DFT results

1. Ti2AlN (P63/mmc), W migration by the interstitial mechanism: r2SCAN meta-GGA (remark: not checked against measurements; a lower, disordered structure isn't counted) migration barrier within the (001) plane 0.37 eV, upper bound on the 3D migration barrier 8.73 eV, transition-state solution energy of W, highest saddle, vs. elemental bulk W 4.14 eV
2. low-density a-InGaZnO4 model with ρ = 5.24 g·cm⁻³, Zn atom (bonded to 4 O; 3.10 Å from the defect) at interstitial H (charge +1; as a hydroxyl; nearest metals Ga at 2.5 Å, Zn at 2.7 Å, In at 2.9 Å, Ga at 3.0 Å and In at 3.0 Å): r2SCAN meta-GGA (remark: such values missed their lab check; a learned potential made the glass) QCC C_Q for Zn-67 26.3 MHz, quadrupolar asymmetry parameter η_Q 0.08
3. surface reaction Al(CH3CH(CH2)CH3)2(ads) + TiCl4(ads) → Al(CH3CH(CH2)CH3)2Cl(ads) + TiCl3(ads) on Al-terminated γ-TiAl(110): harmonic transition-state theory on r2SCAN+rVV10//rev-vdW-DF2 (remark: the same calculation in rev-vdW-DF2 missed its lab check on barriers; the energy of spin polarization is rev-vdW-DF2's; the program warned about an electronic state; the slab's lower magnetic state isn't used) common logarithm of the rate constant of the back reaction in s⁻¹ per site, at 300 °C and unit coverages 11.0
4. the reaction H2O* → OH* + H* on Si-terminated tetragonal MoSi2(112) precovered with 12.1 O per nm², 1.24 nm² cell: harmonic transition-state theory on optB88-vdW//rev-vdW-DF2 (remark: the same calculation in rev-vdW-DF2 missed its lab check on clean surfaces' barriers; the surface itself rearranges; the layer has a lower arrangement that the search missed; may include a further rebuilding of the surface) log₁₀ of the forward rate constant k_f (s⁻¹) at 200 °C 6.3, log₁₀ of the forward rate constant k_f (s⁻¹) at 300 °C 7.4, log₁₀ of the forward rate constant k_f (s⁻¹) at 400 °C 8.2